[r²SCAN-D4//ωB97X-D3(BJ)] gas-phase dissociative electron attachment e⁻ + Sn(iPr)(NMe2) → Sn(iPr)⁻ + NMe2 (remark: not checked against measurements): thermodynamic energy threshold E_thr at 0 K = 1.39 eV
[CCSD(T)//ωB97X-D3(BJ)] electron-induced heterolytic cleavage NH2OH → HONH⁺ + H⁻ in the gas phase, parent molecule: hydroxylamine (remark: not checked against measurements): thermodynamic energy threshold E_thr at 0 K = 12.33 eV
[ωB97M-V//ωB97X-D3(BJ)] process SnH3F(g) + e⁻ → SnH2F(g) + H⁺(g) + 2e⁻ (remark: not checked against measurements): thermodynamic energy threshold E_thr at 0 K = 16.62 eV
[PBE0-D3(BJ)//ωB97X-D3(BJ)] gas-phase DI process e⁻ + BCl(NH2) → 2e⁻ + BCl⁺ + NH2 (remark: not checked against measurements): thermodynamic energy threshold E_thr at 0 K = 14.02 eV
[CCSD(T)//ωB97X-D3(BJ)] dissociative ionization of gas-phase HOCl by electron impact to give OH⁺ + Cl + 2e⁻ (remark: not checked against measurements): thermodynamic energy threshold E_thr at 0 K = 15.22 eV
[ωB97M-V//ωB97X-D3(BJ)] electron-induced heterolytic cleavage PtCl3 → PtCl2⁺ + Cl⁻ in the gas phase (remark: not checked against measurements): thermodynamic energy threshold E_thr at 0 K = 8.81 eV
[r²SCAN-D4//ωB97X-D3(BJ)] electron-induced heterolytic cleavage MoOCl(OH) → MoCl(OH)⁺ + O⁻ in the gas phase (remark: not checked against measurements): thermodynamic energy threshold E_thr at 0 K = 13.12 eV
[r²SCAN-D4//ωB97X-D3(BJ)] dissociative ionization of gas-phase ClNO by electron impact to give NO⁺ + Cl + 2e⁻ (remark: not checked against measurements): thermodynamic energy threshold E_thr at 0 K = 11.49 eV
[CCSD(T)//ωB97X-D3(BJ)] gas-phase dissociative ionization e⁻ + imidazole → C3H3N2 (SMILES C1=CN=C[N]1) + H⁺ + 2 e⁻: thermodynamic energy threshold E_thr at 0 K = 17.67 eV
[PBE0-D3(BJ)//ωB97X-D3(BJ)] the gas-phase dissociative electron attachment e⁻ + AlEt3 → AlEt2 + C2H5⁻ (remark: not checked against measurements): thermodynamic energy threshold E_thr at 0 K = 3.47 eV
[B2GP-PLYP-D3(BJ)//ωB97X-D3(BJ)] reaction GeCl3(OCH2CF3)(g) + e⁻ → GeCl2(OCH2CF3)⁺(g, rearranged) + Cl⁻(g) + e⁻ (remark: not checked against measurements): thermodynamic energy threshold E_thr at 0 K = 8.25 eV
[B2GP-PLYP-D3(BJ)//ωB97X-D3(BJ)] dissociative ionization of gas-phase SiCl2(OH) by electron impact to give SiCl(OH)⁺ + Cl + 2e⁻ (remark: not checked against measurements): thermodynamic energy threshold E_thr at 0 K = 12.01 eV
[r²SCAN-D4//ωB97X-D3(BJ)] the gas-phase dissociative ionization e⁻ + RhF5 → RhF4 + F⁺ + 2 e⁻ (remark: not checked against measurements): thermodynamic energy threshold E_thr at 0 K = 19.38 eV
[CCSD(T)//ωB97X-D3(BJ)] gas-phase dissociative electron attachment e⁻ + MgCl(OMe) → Mg(OMe)⁻ + Cl (remark: not checked against measurements): thermodynamic energy threshold E_thr at 0 K = 3.58 eV
[PBE0-D3(BJ)//ωB97X-D3(BJ)] gas-phase dissociative ionization e⁻ + In(vinyl) → In⁺ + C2H3 + 2 e⁻ (remark: not checked against measurements): thermodynamic energy threshold E_thr at 0 K = 8.31 eV
[ωB97M-V//ωB97X-D3(BJ)] gas-phase dissociative electron attachment e⁻ + Ru(CO)(NH3) → Ru(NH3)⁻ (as loosely held pieces) + CO (remark: not checked against measurements): thermodynamic energy threshold E_thr at 0 K = 1.91 eV
[ωB97M-V//ωB97X-D3(BJ)] the gas-phase dissociative ionization e⁻ + CuF(OH) → Cu(OH)⁺ + F + 2 e⁻ (remark: not checked against measurements): thermodynamic energy threshold E_thr at 0 K = 13.07 eV
[CCSD(T)//ωB97X-D3(BJ)] the gas-phase dissociative ionization e⁻ + TeOBr → TeO⁺ + Br + 2 e⁻ (remark: not checked against measurements): thermodynamic energy threshold E_thr at 0 K = 11.15 eV
[CCSD(T)//ωB97X-D3(BJ)] reaction Sb(CF3)Cl2(g) + e⁻ → Sb(CF3)Cl⁻(g) + Cl(g) (remark: not checked against measurements): thermodynamic energy threshold E_thr at 0 K = 1.14 eV
[ωB97M-V//ωB97X-D3(BJ)] gas-phase dissociative electron attachment e⁻ + i-C3F7OCH3 → CF3CF(O)CF3 + CH3⁻, parent molecule: heptafluoroisopropyl methyl ether (remark: not checked against measurements): thermodynamic energy threshold E_thr at 0 K = 3.66 eV
[PBE0-D3(BJ)//ωB97X-D3(BJ)] dissociative ionization of gas-phase CHF2OCH3 by electron impact to give CH3OCF2⁺ + H + 2e⁻, parent molecule: difluoromethyl methyl ether: thermodynamic energy threshold E_thr at 0 K = 11.46 eV
[r²SCAN-D4//ωB97X-D3(BJ)] gas-phase dissociative ionization e⁻ + SnMeCl3 → SnCl3⁺ + CH3 + 2 e⁻ (remark: not checked against measurements): thermodynamic energy threshold E_thr at 0 K = 11.38 eV
[B2GP-PLYP-D3(BJ)//ωB97X-D3(BJ)] Te⁺ + I⁻ ion-pair channel in gas-phase electron–TeI collisions (remark: not checked against measurements): thermodynamic energy threshold E_thr at 0 K = 7.76 eV
[B2GP-PLYP-D3(BJ)//ωB97X-D3(BJ)] the gas-phase dissociative electron attachment e⁻ + FeBr(CO)2 → Fe(CO)2 + Br⁻ (remark: not checked against measurements; the double hybrid and the other functionals disagree; a ground state's spin is unsure; spin-contaminated): thermodynamic energy threshold E_thr at 0 K = -0.28 eV
[r²SCAN-D4//ωB97X-D3(BJ)] the gas-phase dissociative electron attachment e⁻ + CoMe(CO) → CoMe⁻ + CO (remark: not checked against measurements; a ground state's spin is unsure): thermodynamic energy threshold E_thr at 0 K = 1.19 eV
[PBE0-D3(BJ)//ωB97X-D3(BJ)] the gas-phase dissociative ionization e⁻ + TaF5(thf) → TaF5⁺ + THF + 2 e⁻, thf: tetrahydrofuran (remark: not checked against measurements): thermodynamic energy threshold E_thr at 0 K = 14.47 eV
[ωB97M-V//ωB97X-D3(BJ)] process CHF2OCH3(g) + e⁻ → CH3OCHF(g) + F⁺(g) + 2e⁻, parent molecule: difluoromethyl methyl ether: thermodynamic energy threshold E_thr at 0 K = 22.76 eV
[r²SCAN-D4//ωB97X-D3(BJ)] gas-phase dissociative electron attachment e⁻ + Mg(NH2)(NEtMe) → Mg(NH2) + NEtMe⁻ (remark: not checked against measurements): thermodynamic energy threshold E_thr at 0 K = 2.18 eV
[CCSD(T)//ωB97X-D3(BJ)] gas-phase dissociative ionization e⁻ + TeHMe → TeH⁺ + CH3 + 2 e⁻ (remark: not checked against measurements): thermodynamic energy threshold E_thr at 0 K = 11.17 eV
[CCSD(T)//ωB97X-D3(BJ)] gas-phase ion-pair formation e⁻ + Ga(allyl)Me → GaMe⁺ + allyl⁻ + e⁻ (remark: not checked against measurements): thermodynamic energy threshold E_thr at 0 K = 8.20 eV
[PBE0-D3(BJ)//ωB97X-D3(BJ)] gas-phase ion-pair formation e⁻ + InMeBr2 → InMeBr⁺ + Br⁻ + e⁻ (remark: not checked against measurements): thermodynamic energy threshold E_thr at 0 K = 6.96 eV
[ωB97M-V//ωB97X-D3(BJ)] gas-phase dissociative electron attachment e⁻ + AlCl(NHtBu) → Al(NHtBu) + Cl⁻ (remark: not checked against measurements): thermodynamic energy threshold E_thr at 0 K = -0.38 eV